Computed values

| crystal | theory | shortest interatomic distance across the interface [Å] | interface dipole potential step ΔV [eV] |
|---|---|---|---|
| Fm-3m NdS(100) on top of F-43m YPtSb(100) | r²SCAN+rVV10 | 2.28 | -1.47 |
| Fm-3m Ag(111) on top of P4/nmm Ba2OTe(001) | r²SCAN+rVV10 | 3.03 | 1.85 |